{"compound": "amorphous Co78Hf13B9 alloy (at.%)", "method": "r2SCAN", "remark": "a learned potential made the glass", "mass density [g/cm^3]": 9.991, "average coordination number": 12.2, "avg. bond length [Å]": 2.542, "formation energy [eV per atom]": -0.0308}
{"compound": "a-Sb25Te30Se45 (at.%)", "method": "a learned potential", "mass density [g/cm^3]": 5.385, "number of atoms per unit volume [atoms/nm³]": 31.11}
{"compound": "a-ZrO2–SiO2–TiO2 (70 mol% ZrO2, 20 mol% SiO2, 10 mol% TiO2)", "method": "r2SCAN+rVV10", "remark": "a learned potential made the glass", "mass density [g/cm^3]": 4.663, "E [GPa]": 106, "average cation coordination number": 5.77, "avg. bond length [Å]": 2.038, "formation energy [eV per atom]": -3.45}
{"compound": "a-Hf0.47La0.28Al0.25O0.96N0.52", "method": "r2SCAN+rVV10", "remark": "a learned potential made the glass", "mass density [g/cm^3]": 7.325, "E [GPa]": 122, "average cation coordination number": 5.61, "avg. bond length [Å]": 2.203, "formation energy [eV per atom]": -2.87}